U2PtC2 (uranium platinum carbide) [I4/mmm, tetragonal] by MGGAC => net spin moment 0.73 μ_B/atom
CoOF [P41212] by WC (remark: not the ground state) => net spin moment 0.68 μ_B/atom
Pd-Co-Cu-Bi compound Pd5CoCu4Bi2 [Cm, monoclinic] by LDA => net spin moment 0.17 μ_B/atom
Ru-Co compound Ru8Co [I4/mmm, tetragonal], on the lattice of Fe8Co by GAM => net spin moment 0.49 μ_B/atom
Mn-Fe-Ni compound MnFe3Ni12 [P4/mmm, tetragonal], on the lattice of MnPd3Ni12 by HISS => net spin moment 1.46 μ_B/atom
V-Cd compound VCd12 [Im-3, cubic] by r²SCAN => net spin moment 0.24 μ_B/atom
Ag2MnWO6 (silver manganese tungsten oxide) [R3, rhombohedral] by mBEEF => net spin moment 0.30 μ_B/atom
Ca3CoO (calcium cobalt oxide) [Pm-3m, cubic], spins 120° spiral by PBEsol => net spin moment 0.00 μ_B/atom
EuOBr [P4/nmm, tetragonal], +1.6% uniaxial strain along [001] by MGGAC => net spin moment 2.00 μ_B/atom
scheelite-type SmAsO4, +0.8% biaxial strain in the (001) plane by r²SCAN => net spin moment 0.83 μ_B/atom
UNI, sheet by PBEsol => net spin moment 0.67 μ_B/atom
YFeIn [C2/m], at 8 GPa by HSE06 (remark: doubtful: it relaxed to a cell whose proportions differ from the given one's by over 8%) => net spin moment 0.85 μ_B/atom